Simulation summary

linear response in PBEsol gives orthorhombic CuS [Cmcm] an electron-phonon mass enhancement parameter λ of 0.32.